DFT results

compound, space group, method, lowest optical phonon at the zone centre (negative if imaginary) [cm⁻¹]
Ti3Co2PdSi3, Amm2, MACE-MPA-0 (machine-learned potential), 124.0